formula, system, functional, remark, "initial-state part of the F 1s shift (relative to F bonded to Cl in gaseous ClF3, 1.71 Å from its heavy neighbour) [eV]"
OH-terminated amorphous Al₂O₃ (7.2 OH nm⁻²), "F atom (bonded to Cl; one of 2 alike) of intact adsorbed ClF3, coverage 0.90 per nm²", r²SCAN ΔSCF on r²SCAN+rVV10 geometries, "not checked against measurements; one small patch, and a learned potential made the glass; the surface is metastable, as it has a lower form; at best metastable, as a reacted form is lower", 0.18